GGA-PBE run on GeO3Zr (space group Pm-3m, cubic) finished: theoretical Eg (direct) = 1.849 eV
HSE06@PBE run on rubidium indium sulfide RbInS2 (space group I-42d, tetragonal), at 3 GPa finished: theoretical Eg (direct) = 2.837 eV